* ordered Sn0.4375Si0.5625 in Pmm2, In incorporated on the Sn sublattice (InSn) (site 6 of 7), substitution level 1/14: DFT-HSE06 theoretical E_LUMO − E_HOMO 0.000 eV
* Pb7SnS4Se4 in P2/m: OFR2 theoretical E_LUMO − E_HOMO 0.000 eV
* Al3PAsSb in P3m1, S incorporated on the As sublattice (SAs) (site 1 of 2), substitution level 1/8: DFT-HSE06 theoretical E_LUMO − E_HOMO 0.000 eV
* La2GeS5 in Pbam, neutral Li in an interstitial position (Li_i), cell size N_atoms = 32: rVV10 theoretical E_LUMO − E_HOMO 0.000 eV
* Si8C7Ge in F-43m, neutral C-on-Si antisite (4-fold site), 64-atom cell: DFT-HSE06 theoretical E_LUMO − E_HOMO 0.000 eV
* Zr2TiSe6 in P-3m1: DFT-PBEsol theoretical E_LUMO − E_HOMO 0.000 eV
* AgC4N3 in Ima2, B incorporated on the N sublattice (BN) (site 2 of 2), dopant: B, 5.56%: DD-RSH-CAM theoretical E_LUMO − E_HOMO 3.386 eV
* Cu2Ga2SeTe3 in C2, neutral Ga antisite on the Cu site (GaCu), cell size N_atoms = 32: DFT-PBEsol theoretical E_LUMO − E_HOMO 0.000 eV
* Si7GeSn6 in Imm2, Bi substituting for Sn (site 6 of 6), 1 in 12: MS-B86bl theoretical E_LUMO − E_HOMO 0.000 eV
* Ga8P2As3Sb3 in P3m1, neutral missing Ga atom (VGa) (site 7 of 8), cell size N_atoms = 48: r2SCAN+rVV10 theoretical E_LUMO − E_HOMO 0.000 eV
* MgMn2O4 in Fddd, Ti substituting for Mn, 1 in 8: DFT-HSE06 theoretical E_LUMO − E_HOMO 1.871 eV, net spin magnetisation per cell 3 μ_B, max. atomic spin moment ms 4.319 μ_B
* SrWO4 in C2/c, vanadium incorporated on the Sr sublattice, substitution level 1/4: CAM-B3LYP theoretical E_LUMO − E_HOMO 6.351 eV, net spin magnetisation per cell 3 μ_B, max. atomic spin moment ms 2.689 μ_B
* WMo2S3Se3 in P3m1, vanadium incorporated on the Mo sublattice (next to 3 S and 3 Se), substitution level 1/8: HSE06+D3(BJ) theoretical E_LUMO − E_HOMO 0.000 eV
* TaP in I41md: DFT-HSE06 theoretical E_LUMO − E_HOMO 0.124 eV
* ZrPtSi in P31m, Sn substituting for Si (next to 3 Pt and 6 Zr), 1 in 9: DFT-HSE06 theoretical E_LUMO − E_HOMO 0.000 eV
* WO3 in P-421m, Sc incorporated on the W sublattice (ScW), substitution level 1/8: DFT-HSE06 theoretical E_LUMO − E_HOMO 2.124 eV, net spin magnetisation per cell 3 μ_B, max. atomic spin moment ms 1.188 μ_B
* SiO2 in P1, Fe incorporated on the Si sublattice (FeSi) (site 4 of 4), substitution level 1/8: DSH theoretical E_LUMO − E_HOMO 4.959 eV, net spin magnetisation per cell 4 μ_B, max. atomic spin moment ms 3.982 μ_B
* Au5BiS4 in P-1, P incorporated on the S sublattice (PS) (2-fold site), substitution level 1/12: DFT-PBEsol theoretical E_LUMO − E_HOMO 0.000 eV
* BaSr2O in Fd-3m, neutral O self-interstitial (O_i), cell size N_atoms = 32: DFT-HSE06 (remark: doubtful: a hybrid seldom loses a moment, so this one has probably kept a false state from its start) theoretical E_LUMO − E_HOMO 0.133 eV, net spin magnetisation per cell 0.000 μ_B, max. atomic spin moment ms 0.440 μ_B
* ordered Cd0.6Hg0.4Se in R3m, Cu incorporated on the Cd sublattice (CuCd) (site 3 of 3), dopant: Cu, 16.7%: AM05 theoretical E_LUMO − E_HOMO 0.000 eV
* NaCl-type CdSe: DFT-PBEsol theoretical E_LUMO − E_HOMO 0.000 eV
* HgZn3O4 in Pmn21, N substituting for O (site 2 of 3), 1 in 16: DFT-r2SCAN theoretical E_LUMO − E_HOMO 0.063 eV
* K2NaYI6 in R3, Te substituting for I (site 2 of 2), 1 in 18: ωB97X theoretical E_LUMO − E_HOMO 5.782 eV, net spin magnetisation per cell 1 μ_B, max. atomic spin moment ms 0.581 μ_B
* InGa2Al5N8 in Pmm2, neutral missing N atom (VN) (site 2 of 6), cell size N_atoms = 32: DFT-HSE06 theoretical E_LUMO − E_HOMO 0.000 eV
* Pb4SeTe3 in Pm, neutral Pb interstitial, 32-atom cell: rev-vdW-DF2 theoretical E_LUMO − E_HOMO 0.000 eV
* ordered Sn0.3125Ge0.3125Si0.375 in Cm: r2SCAN+SOC theoretical E_LUMO − E_HOMO 0.000 eV
* In3Ga2Al3P8 in Pm, neutral P-on-Ga antisite (site 1 of 2), 32-atom cell: DFT (LDA) theoretical E_LUMO − E_HOMO 0.000 eV
* CsSn2Br5 in Fmmm, neutral missing Sn atom (VSn), cell size N_atoms = 32: r2SCAN0 theoretical E_LUMO − E_HOMO 2.623 eV
* BaLaZnNbO6 in P1, neutral missing O atom (VO) (site 1 of 6), cell size N_atoms = 40: DFT-PBEsol theoretical E_LUMO − E_HOMO 1.540 eV
* stannite Cu2CdSnSe4 in I-42m, Pt incorporated on the Cu sublattice (PtCu), substitution level 1/8: DFT-HSE06 theoretical E_LUMO − E_HOMO 0.000 eV
* Ca2GeP2 in Cmc21, neutral Li interstitial, 30-atom cell: DFT (LDA) theoretical E_LUMO − E_HOMO 0.000 eV
* Sb2Se in P-3m1, Pb substituting for Sb (site 3 of 3), 1 in 24: HSE06+D3(BJ) theoretical E_LUMO − E_HOMO 0.000 eV